LAK on r²SCAN geometries predicts that an In atom (bonded to 5 O; 3.79 Å from the defect) at an O vacancy holding one H (charge -1; as H on metal; the missing O was bonded to 1 In, 2 Ga and 1 Zn; nearest metals Ga at 1.9 Å, Ga at 2.2 Å, In at 2.3 Å, Ga at 2.9 Å and Zn at 3.0 Å) in amorphous InGaZnO4 with a low mass density of 4.75 g cm⁻³ (remark: such values missed their lab check, which had only other elements; a learned potential made the glass; metals trap two of the electrons, and in HSE06 such forms are almost never as stable as charge +1) has a C_Q(¹¹⁵In) of 197 MHz.